Crystal & Case & Theory & Remark & Result \\
\hline
interstitial H in amorphous Ga-Zn oxide (Ga:Zn = 1:5) & 150-atom sample no. 4 & HSE06 + transition-state theory with r2SCAN prefactors & a learned potential made the glass; the activation energy is too high, to judge by measurements & Arrhenius E$_{a}$ of defect diffusivity D, charge +1, 100–400 °C 1.03 eV; common logarithm of the pre-exponential diffusion constant D₀ in cm² s⁻¹, charge state +1, 100 to 400 °C -1.5 \\
COOH adsorbed on Sc/Si-terminated ScSi(010) (axes c < a < b) & - & rev-vdW-DF2 & the program warned about an electronic state & q$_{Bader}$(ads) -0.79 e; ΔΦ$_{ads}$ at an area of 1.16 nm² per adsorbate 0.15 eV; harmonic ν$_{max}$ of the adsorbate 3395 1/cm \\
non-crystalline InGaZnO$_{4}$ & O atom (neighbours Ga at 1.88 Å (which has 4 O), Zn at 1.96 Å (4 O), In at 2.11 Å (5 O), In at 2.19 Å (5 O); 3.05 Å from the defect) at an O vacancy holding one H (charge +1; as H on metal; the missing O was bonded to 1 In, 1 Ga and 1 Zn; nearest metals Zn at 1.9 Å, Ga at 2.0 Å, In at 2.2 Å, Ga at 2.6 Å and Ga at 2.9 Å) & DFT (r2SCAN) & such values missed their lab check; a learned potential made the glass & oxygen-17 quadrupolar coupling C_Q -2.06 MHz; η (EFG) 0.34 \\
monoclinic (P21/c) Hf0.5Zr0.5O2 & clamped to the polar phase's (001) plane at -3% biaxial strain, in its own lowest orientation, one quasi-random Hf16Zr16O64 cell & r2SCAN+rVV10 & not checked against measurements & ⟨ε^S⟩, static relative permittivity 17.4; ε$_{⊥}$ at constant strain (long axis ∥ film normal, twofold axis in the film plane) 15.0; direction-averaged optical permittivity 4.78; lowest eigenvalue of the clamped static dielectric tensor 14.7; second-largest principal static permittivity at constant strain 18.1; largest principal static dielectric constant at fixed strain 19.2 \\
polar o-phase (Pca21) Hf$_{0.5}$Zr$_{0.5}$O$_{2}$(001) capacitor with SrO-terminated SrVO$_{3}$(001) top and bottom electrodes shorted together & 8 cation planes thick, ordered alloy, cubic perovskite SrVO3 strained to fit the film, abrupt single-domain model, polarization counted from cubic fluorite & PBEsol with a finer k-mesh on r2SCAN+rVV10 geometries & the same calculation in HSE06 missed its lab check; the electrode is strained by up to 6.8%; sensitive to spin & electron injection barrier at the electrode from which the polarization points away 1.46 eV; n-type SBH (polarization into the interface) 1.83 eV; Schottky barrier for holes Φ$_{Bp}$ (P away from the contact) 2.59 eV; p-type Schottky barrier with polarisation pointing towards the interface 2.22 eV \\
fcc-Al(111)/CsCl-structured RhAl(110) heterointerface & listed from the bottom up, matched at 13:7 surface cells, strained by up to 1.3%, close-packed rows parallel & PBEsol + Landauer transport & the same calculation in r2SCAN missed its lab check on sharp joins of pure metals; an idealized interface & area-specific resistance 1.83 fΩ m²; average probability that an electron coming from the lower Al is reflected 80.2 %; average reflection probability of electrons arriving from the overlying RhAl 28.1 %; areal Landauer conductance 0.2953 ×10¹⁵ S/m² \\
initially bare monoclinic ZrO2(-111), after adsorbing 3.0 HF per nm² & 1.33 nm² cell & r2SCAN+rVV10 & a rebuilt layer, which a real surface needn't reach; from a provisional projection & average H–O ICOHP of added H bonded to 1 O -9.14 eV; ICOBI-derived mean bond order of H–O bonds formed by added H having 1 O in the first coordination shell 0.76 \\
(Bi, F) co-doped rutile TiO$_{2}$ with 1 Bi replacing Ti and 1 F replacing O in 8 formula units & lowest arrangement found, stress-free, space group Cm, the ideal rutile cell's axes a ≤ b & PBEsol on r2SCAN+rVV10 geometries & not checked against measurements & mean Ti Born charge Z* parallel to a 5.53 e; site-averaged b-axis Born effective charge of titanium 5.53 e; site-averaged BEC of Ti along c 6.69 e; mean Bi Born charge Z* parallel to a 4.84 e; site-averaged b-axis Born effective charge of bismuth 4.84 e; site-averaged BEC of Bi along c 6.06 e \\
amorphous Al2O3 with 7.2 OH per nm² & reaction MoOF4 → MoOF3* + F* at a full inhibitor layer of bis(dimethylamino)dimethylsilane (bound by SiMe2(NMe2)2 + H* → SiC4H12N* + C2H7N; 1.8 per nm²), 1.11 nm² cell, gas at 10 Pa & transition-state theory on HSE06-D3(BJ)//r2SCAN+rVV10 & not checked against measurements; from a constrained structure, not a true saddle; one patch of a glass that a learned potential made; the product can fall back, so it assumes a further step that takes 1 s; the slab has a lower form; the top may be a constrained point on the way into the layer; with estimated vibrations & log10 of the site-normalised net rate (s⁻¹) at 250 °C, parallel reactions not considered -0.3; log10 of the site-normalised net rate (s⁻¹) at 400 °C, parallel reactions not considered -3.3; log10 of the site-normalised net rate (s⁻¹) at 550 °C, parallel reactions not considered -5.3 \\
SiO2 on Si(110) & Si dangling bond (backed by three Si, a centre of the Pb family) near the interface, 0.7 Å into the Si from interface 2, total charge 0, reaction: Si• + H2O → Si-OH + H & RPBE & one path at one site in one model; the bonds that change differ from those named; the released atom ends up bonded, not free; the products have a lower arrangement; not checked against measurements & back-reaction barrier, E$_{b}$,rev 0.51 eV \\
wurtzite CdS & fluorine interstitial (F$_{i}$), with the pure elements as reservoirs & hybrid DFT (HSE06) & a lower state may be missing; not checked against measurements & formation energy with the Fermi level at midgap -1.57 eV; q minimizing the formation energy E$_{f}$(q) at E$_{F}$ = E$_{g}$/2 above the VBM -1 e; formation energy at the VBM for charge state +1 -1.52 eV; formation energy at the VBM for charge state -1 -0.46 eV \\
amorphous In-Ga-Zn oxide (In:Ga:Zn = 1:1:2) & O atom (bonded to 1 In and 3 Zn; 3.71 Å from the defect) at an O vacancy holding one H (charge +1; as H on metal; the missing O was bonded to 1 In and 3 Zn; nearest metals Zn at 1.8 Å, In at 2.1 Å, Zn at 2.3 Å, Zn at 2.5 Å and Zn at 3.6 Å) & HSE06 on r2SCAN geometries & such values missed their lab check; a learned potential made the glass & oxygen-17 quadrupolar coupling C_Q 2.92 MHz \\
Cu (100), bare & inhibitor layer of aniline (bound by aniline → C6H6N* + ½ H2), 1.01 nm² cell, 1.0 molecules per nm² & r2SCAN+rVV10 & - & work function 3.72 eV \\
rock salt AlN with Ca on 33.3% of the cation sites and V on 16.7% of the cation sites & stress-free, one quasi-random Al24Ca16V8N48 cell & r2SCAN+rVV10 & not checked against measurements & cell parameter a 4.438 Å \\
amorphous mixed oxide of indium, gallium and zinc in the atomic proportions 3:2:1 & O atom (bonded to 3 In; to 3 In and 1 Ga without the defect; 3.53 Å from the defect) at interstitial H (charge -1; as a hydroxyl; nearest metals In at 2.6 Å, In at 2.7 Å, In at 2.9 Å, In at 2.9 Å and Ga at 3.2 Å) & LAK on r2SCAN geometries & such values missed their lab check; a learned potential made the glass; it may ionize in a larger cell; metals trap two of the electrons, and in HSE06 such forms are almost never as stable as charge +1 & oxygen-17 quadrupolar coupling C_Q -3.14 MHz \\
180° domain wall on the (010) plane of Pca2_1 Hf$_{0.5}$Zr$_{0.5}$O$_{2}$ & with the tetragonal pattern kept and the polar layers in register, cations ordered in planes that alternate along c & DFT (PBEsol) & not checked against measurements & areal energy density of the domain wall 351.3 mJ/m²; DW motion barrier, whole wall one step, O crossing the cation plane 511.6 mJ/m²; change in P across the wall, with O moving through the cation plane 134.1 μC cm⁻² \\